Calculated properties

Formula; Case; Method; Remark; Lasting energy change (of the relaxed slab and whatever left it, at rest, over the untouched slab and the free projectile) [eV]
dimerized Si(100) (2×1) with a single Cl chemisorbed on every dimer atom; one impact of a neutral 15 eV Ar atom, incident along the normal, aimed at a point 0.1 Å from the middle of the widest gap between the top atoms, on a line that passes 1.90 Å from Si 1.2 Å below the top and 0.15 Å from Si 2.5 Å below the top, slab at 0 K; PBEsol on r2SCAN geometries; "not checked against measurements; one trajectory, not a mean"; 4.44